Calculated properties

Compound & Space group & Method & net magnetization [Bohr magnetons per atom] \\
\hline
CsGaSbBr7 & P21/m & r2SCAN+rVV10 & 0.00 \\